formula  case  method  remark  thermodynamic threshold (T = 0 K) [eV]
gas-phase ion-pair formation e⁻ + GaCl3(thf) → GaCl2(thf)⁺ + Cl⁻ + e⁻  thf: tetrahydrofuran  r2SCAN-D4//ωB97X-D3(BJ)  not checked against measurements  7.26
the gas-phase dissociative electron attachment e⁻ + WO2Cl2 → WO2Cl⁻ + Cl  -  ωB97M-V//ωB97X-D3(BJ)  not checked against measurements  1.92
the gas-phase dissociative ionization e⁻ + W(NtBu)(NMe2) → W(NtBu)⁺ + NMe2 + 2 e⁻  -  r2SCAN-D4//ωB97X-D3(BJ)  not checked against measurements; a ground state's spin is unsure  9.88
gas-phase dissociative ionization e⁻ + InBr3(py) → InBr3⁺ + pyridine + 2 e⁻  py: pyridine  r2SCAN-D4//ωB97X-D3(BJ)  not checked against measurements  11.33
gas-phase dissociative ionization e⁻ + PhEt → Ph⁺ + C2H5 + 2 e⁻  parent molecule: ethylbenzene  B2GP-PLYP-D3(BJ)//ωB97X-D3(BJ)  this method's mean absolute error is over its lab check's limit  12.46
NH2CH2CH2⁺ (isomerized) + NH2 + 2e⁻ channel in electron-impact ionization of gas-phase H2NCH2CH2NH2  parent molecule: ethylenediamine  ωB97M-V//ωB97X-D3(BJ)  -  8.84
gas-phase dissociative electron attachment e⁻ + SbEt3 → SbEt2 + C2H5⁻  -  B2GP-PLYP-D3(BJ)//ωB97X-D3(BJ)  not checked against measurements  2.67
dissociative ionization channel e⁻ + SnH2(CF3)(g) → SnH2⁺(g, loosely bound fragments) + CF3(g) + 2 e⁻  -  r2SCAN-D4//ωB97X-D3(BJ)  not checked against measurements  9.46
gas-phase dissociative ionization e⁻ + BBr3(OMe2) → BBr2(OMe2) + Br⁺ + 2 e⁻  -  CCSD(T)//ωB97X-D3(BJ)  not checked against measurements  15.72
electron-induced dipolar dissociation (DD) of an isolated Ir(PF3) molecule into Ir⁺ and [PF3]⁻  -  CCSD(T)//ωB97X-D3(BJ)  not checked against measurements; a ground state's spin is unsure  11.78
gas-phase dissociative electron attachment e⁻ + InHMe2 → InHMe⁻ + CH3  -  r2SCAN-D4//ωB97X-D3(BJ)  not checked against measurements  1.24
dissociative electron attachment to gas-phase SOF4 yielding SOF3⁻ + F  -  ωB97M-V//ωB97X-D3(BJ)  not checked against measurements  -0.65